Calculated properties

Sc2MoO6 [P42/mnm] | Boltzmann equation in r2SCAN | coherence fraction κ_C/(κ_P + κ_C) at 300 K from r2SCAN BTE calculations: 11.56 % | r2SCAN Boltzmann-transport lattice thermal conductivity anisotropy (highest/lowest direction) at 300 K: 1.04 | lattice contribution to the thermal conductivity along the least conducting axis at 300 K, calculated by solving the BTE with the r²SCAN functional: 6.97 W m⁻¹ K⁻¹ | mean fractional phonon linewidth at T = 300 K from r²SCAN Boltzmann transport calculations: 3.90 % | directionally averaged lattice contribution to the thermal conductivity at 300 K (DFT, r2SCAN): 7.05 W m⁻¹ K⁻¹